Compound & Symmetry & Case & Theory & Calculated smallest direct gap [eV] \\
\hline
CuCdAlSe$_{3}$ & Cm & fixed CuCdAlS$_{3}$ cell & DD-r2SCANH+SOC & 2.182 \\